{"formula": "Al2CuMgPd2Y3", "sg": "Amm2", "case": "point defect Mg(Al)⁰, 36-site supercell, all Δμ = 0 relative to the elemental phases", "xc": "HSE06", "remark": "doubtful: it includes the strain energy of another functional's geometry", "formation energy [eV]": 0.73}